RaSrCdSb2 (#36)
functional: PBEsol
formation energy per atom: -0.85 eV/atom

IrPdZnSn (#119), (100) slab, slab thickness = 10.3 Å
functional: HSE06
calculated bandgap: 0.00 eV

MgIn2 (Cm), (010) surface, 6.7 Å film
functional: PBEsol
work function: 3.84 eV

Sr5AgZn4 (#123)
functional: PET-OMAD-S (machine-learned potential)
C44: 22.28 GPa
Poisson's ratio from the Hill-averaged bulk and shear moduli: 0.222
speed of sound (longitudinal, polycrystalline): 3.417 km/s
transverse acoustic velocity v_T in polycrystalline form: 2.043 km/s
θ_D from the mean sound velocity: 221.7 K

In3Ga2Te5 (#139), (110) slab, slab thickness = 12.1 Å
functional: HSE06
calculated bandgap: 0.00 eV

HfZr2S3Te3 (P1), sheet, 2 layers
functional: r2SCAN+D3(BJ)
IP: 5.14 eV

BaAg2F12 (#115)
functional: r2SCAN+D4
remark: doubtful: it includes the strain energy of another functional's geometry
formation energy per atom: -1.52 eV/atom

Cd5ZnS2Te4 (#6), neutral interstitial Zn (Zn_i), 24-atom supercell, elemental reference states
functional: optB88-vdW
remark: doubtful: it includes the strain energy of another functional's geometry
defect formation enthalpy ΔH_f: 1.82 eV

GeSiC (#1), Ge-site Pb (Pb_Ge) (site 3 of 4), substitution level 1/8
functional: r2SCAN+SOC
remark: doubtful: it includes the strain energy of another functional's geometry
ΔE_sub: 1.40 eV

MgSnP2O8 (#12)
functional: PBEsol
strong optical absorption onset E_onset at 10 μm⁻¹: 4.613 eV
spectral reflectance at 589 nm: 8.502 %
refractive index at 589 nm: 1.823
k at 589 nm: 0.000
refractive index at 193 nm: 1.875
k at 193 nm: 0.216

beta-NiMn
functional: PBEsol+DMFT
maximum PM-phase persistent d-shell moment: 3.637 μB
largest instantaneous d-electron local moment: 3.769 μB

Zr2Al2Si2C5 (#166), C-site Ge (Ge_C) (4-fold site), substitution level 1/15
functional: HSE06
ΔE_sub: 4.83 eV

Mo3VSe4Te4 (#1)
functional: r2SCAN+rVV10
unit-cell parameter a: 3.427 Å
lattice constant b: 5.962 Å
lattice parameter c: 13.94 Å

spinel Sc2MnS4, neutral Sc vacancy defect (Vac_Sc), 28-atom host supercell
functional: PBEsol
remark: not the ground state
cell spin magnetic moment: 17 μB
maximum local spin moment: 3.885 μB

Ba4Ag2Ga (#166), neutral Ag on the Ga site (Ag_Ga), 28-atom supercell, elemental reference states
functional: HSE06
remark: doubtful: it includes the strain energy of another functional's geometry
defect formation enthalpy ΔH_f: 0.37 eV

Si15C (#35), neutral interstitial C (C_i), Si-rich case, periodic cell with 32 atoms
functional: r2SCAN
defect formation enthalpy ΔH_f: 1.42 eV